Calculated properties

compound  space group  functional  ε∞  index of refraction  Δn  optical reflectivity at photon energies below Eg  electronic dipole polarizability [Å³ per formula unit]
BiTiBO5  C2/c  hybrid DFT (HSE06)  5.52  2.35  0.082  0.162  12.4
Ba2NH  R-3m  hybrid DFT (HSE06)  5.37  2.32  0.128  0.158  13.6